Simulation summary

Q: What does PBEsol give for CaYNi2 (P4/mmm) (fixed CaYPt2 cell) (remark: without LO-TO splitting)?
A: The maximum zone-center phonon frequency (no LO-TO splitting) is 196 cm⁻¹.